B4PtRh4Sr2 [Fmmm, orthorhombic] | r²SCAN | Vzz at the Sr nucleus -9.11 ×10²¹ V/m² | electric field gradient asymmetry η at the strontium nucleus 0.85 | abs(CQ) for Sr 67.2 MHz | highest ν_NQR(Sr) 10.5 MHz | Vzz at the B nucleus 0.61 ×10²¹ V/m² | electric field gradient asymmetry η at the boron nucleus 0.56
Ga4MgNi [Cmcm, orthorhombic] | r²SCAN | abs(CQ) for Ni 3.68 MHz | highest ν_NQR(Ni) 1.84 MHz
C6H8CdN10S2 [P21/c, monoclinic] | r²SCAN+rVV10 | 4d-projected electron count per Cd site in the occupied bands 10 | occupied Cd 4d band center relative to the valence band maximum -6.76 eV | 2p-projected electron count per C site in the occupied bands 2.4 | occupied C 2p band center relative to the valence band maximum -5.10 eV | 2p-projected electron count per N site in the occupied bands 3.6 | occupied N 2p band center relative to the valence band maximum -4.44 eV
Ir3RhSi4 [Pm, monoclinic] | r²SCAN (remark: metallic, and in good metals electrons carry most of the heat) | B/G ratio 2.08 | longitudinal wave velocity 5.66 km s⁻¹ | transverse speed of sound 3.06 km s⁻¹ | average speed of sound 3.42 km s⁻¹ | Debye temperature TD 423 K | κL,min 1.1 W/(m·K)
paraelectric hexagonal yttrium manganate | r²SCAN+U | ΔE to next VB (same spin) 0.00 eV
Al3Ca4Pd [Pmm2, orthorhombic] | r²SCAN | Bader volume averaged over Ca sites 16.5 Å3 | Bader volume averaged over Pd sites 41.3 Å3 | Bader volume averaged over Al sites 36.3 Å3
Rh3Ru3V2 [Pmmm, orthorhombic] | r²SCAN | reflectance at a wavelength of 450 nm 75 % | reflectance at a wavelength of 550 nm 74 % | reflectance at a wavelength of 633 nm 71 % | reflectance at a wavelength of 650 nm 70 %
C4H8I2N4Zn [P21/c, monoclinic] | r²SCAN+rVV10 | average volume per atom 14 Å^3/atom
α-nickel sulphide [P63/mmc, hexagonal] | r²SCAN shifted to the HSE06 gap | refractive index extrapolated to infinite wavelength 3.46 | ε_inf 12.0 | refractive index at 589 nm 4.12 | zero-frequency electronic birefringence Δn(0) 0.095 | birefringence at 589 nm 0.095 | direct absorption onset at α = 1 μm⁻¹ 2.56 eV
AgCuSe2 [C2/m] | r²SCAN | absorptance averaged over the solar spectrum in the opaque limit 49 % | T_vis of a 10 nm film 44 % | width of the photon-energy range with hyperbolic dispersion 0.50 eV | average interband dielectric loss factor ε″ over the 800–2500 nm band 24
V2Mn2Fe2GeSi [P-4m2], 57Fe Mössbauer spectrum | r²SCAN | Fe Mössbauer isomer shift with respect to α-iron 0.11 mm/s | Mössbauer quadrupole splitting of iron -0.03 mm/s | Vzz at the Fe nucleus -0.187 ×10²¹ V/m² | electric field gradient asymmetry η at the iron nucleus 0.46
ordered Mg0.4Hg0.2Zn0.4Se [I-4m2, tetragonal] | r²SCAN+rVV10 | Bader volume averaged over Mg sites 6.7 Å3 | Bader volume averaged over Hg sites 26.3 Å3 | Bader volume averaged over Zn sites 14.9 Å3 | Bader volume averaged over Se sites 36.2 Å3
Ca2Ge4NbPt3 [P-4m2, tetragonal] | r²SCAN | average volume per atom 19 Å^3/atom
Pd5V4 [I4/mmm, tetragonal] | r²SCAN | dNN(Pd–Pd) 2.70 angstrom | dNN(V–V) 2.71 angstrom
Cl5LiScTl [C2/c, monoclinic] | r²SCAN+rVV10 | Bader volume averaged over Li sites 3.7 Å3 | Bader volume averaged over Tl sites 31.6 Å3 | Bader volume averaged over Sc sites 9.6 Å3 | Bader volume averaged over Cl sites 32.6 Å3
Au2Br5Li [P1, triclinic] | r²SCAN+rVV10 shifted to the HSE06 gap | calculated absorption onset relative to the band gap 0.00 eV | direct absorption onset at α = 10 μm⁻¹ 1.33 eV | linear absorption coefficient (direct transitions, 589 nm) 27 per μm | ideal solar cell efficiency for a 0.5 μm thick absorber with direct absorption only 33.1 %